compound & space group & theory & ρ_calc [g cm⁻³] & signed distance to the hull of all other phases (positive above) [meV per atom] & E_coh per atom [eV per atom] \\
\hline
AgZn2AlSe4 & I-4, No. 82 & DFT (r2SCAN) & 5.10 & 21 & 3.21 \\